Simulation summary

Compound; Case; Method; Result
gaseous [Mg(nPr)2]2; -; PBE0-D3(BJ); "shortest Mg-C bond length (center to ligand) 2.101 Å; maximum Mg-C distance between the central atom and its ligands 2.270 Å; q_IAO of the central Mg 1.43 e; central-atom Mg charge from Bader charge analysis 1.62 e; through-space distance between the two central atoms 2.684 Å"
gaseous MgCp(SMe)⁻; doublet, anion of: (cyclopentadienyl)(methanethiolato)magnesium; ωB97X-D3(BJ); "center-to-ligand d_min(Mg–C) 2.427 Å; maximum Mg–C distance (central atom to ligand) 2.503 Å; Mg–S separation 2.405 Å; θ(Cp-Mg-S) 121 °"
gaseous Mg(EtCp)⁻; singlet, anion of: (ethylcyclopentadienyl)magnesium; ωB97X-D3(BJ); "center-to-ligand d_min(Mg–C) 2.598 Å; maximum Mg–C distance (central atom to ligand) 2.620 Å"
gaseous Mg(MeCp)2; -; PBE0-D3(BJ); "shortest Mg-C bond length (center to ligand) 2.310 Å; maximum Mg-C distance between the central atom and its ligands 2.336 Å; q_IAO of the central Mg 1.79 e; central-atom Mg charge from Bader charge analysis 1.71 e"
gaseous MgCp2(CO); -; PBE0-D3(BJ); "shortest Mg-C bond length (center to ligand) 2.324 Å; maximum Mg-C distance between the central atom and its ligands 5.270 Å; q_IAO of the central Mg 1.79 e; central-atom Mg charge from Bader charge analysis 1.71 e"